Formula	Space group	Theory	Average electron effective mass [m_0]
SrFI	P4/nmm	DFT (LDA)	0.28
AlInO$_{3}$ (aluminum indium oxide)	R3c	DFT-PBE	0.27